Crystal, Space group, Method, Result
orthorhombic TaNbNi2Si2 (tantalum niobium nickel silicide), Pmn2_1, r2SCAN, mean distance from Ta to its 11 nearest neighbours 2.743 Å
TaNb2MoAs8, Pm, r2SCAN, mean distance from Ta to its 11 nearest neighbours 2.852 Å; mean distance from Mo to its 11 nearest neighbours 2.831 Å